Computed values

Within HSE06 ΔSCF on r2SCAN+rVV10 geometries, a surface Zn atom (bonded to 3 O; 1.3 Å below the adsorbate-free surface's top heavy atom) beside reacted AlEt3 (split into C4H10Al (on O) and C2H5 (on Zn)) on hydroxylated (0001) surface of wurtzite ZnO with 5.6 bridging OH groups per nm² (coverage 0.92 per nm²) (remark: its lab check passed, but had no case like this; the slab has an unscreened polarization field; the slab's own field lowers the top's lines by roughly 0.2 eV against the substrate's; other products may be lower) is found to have a core-level Zn 2p3/2 binding-energy shift (relative to the substrate's own line) of 0.49 eV.